DFT results

glaserite-type K3NaCr2O8, pressurized to 1.5 GPa by DFT-PBE -> lowest optical phonon frequency at Γ (imaginary shown as negative) 35.04 cm⁻¹
Bi1 Li2 Nb1 O6 (space group No. 146) by DFT-PBE -> calculated Eg^dir 1.804 eV
B1 In1 N1 Sb1 (space group No. 8) by vdW-DF-cx -> ΔHf 0.1 eV/atom
half-Heusler ZrNiGe by DFT-PBEsol -> calculated Eg^dir 0.977 eV
Cl1 Ga2 P1 (space group No. 160) by DFT (LDA) (remark: doubtful: it includes the strain energy of another functional's geometry) -> ΔHf -0.3 eV/atom
HfSiO4 (space group F-43m) by DFT-PBE -> lowest optical phonon frequency at Γ (imaginary shown as negative) 16.11 cm⁻¹
Co3 Fe1 Mn1 Ni3 (space group No. 115), under biaxial strain of +1% in the (001) plane by DFT-PBE -> magnetization M 1.5 Bohr magnetons per atom
Mg1 O2 Zn1 (space group No. 122), under biaxial strain of -1% in the (100) plane by MACE-MPA-0 (machine-learned potential) -> strain energy 0.857 meV per atom, avg. in-plane stress (+ = tension) -1.132 GPa